Calculated properties

ωB97M-V//r2SCAN+rVV10 predicts that the reaction O-H* + SiMe3(NEt2) → O-SiMe3* + HNEt2 (first ligand exchange) on OH-covered a-SiO2 with 4.1 OH nm⁻² (1.45 nm² supercell) (remark: r2SCAN+rVV10 missed its lab check on barriers; a higher saddle may lie on the way; one patch of a glass that a learned potential made; the reference surface relaxed to a lower form; the saddle covers only a later part of the step) has an activation barrier from the start of the path of 0.54 eV, a transition-state energy relative to the separated reactants of -0.68 eV, a reverse reaction barrier relative to the adsorbed product state of 0.93 eV and an energetic span of the reaction path, desorption included (largest rise from any state to a later one) of 0.62 eV.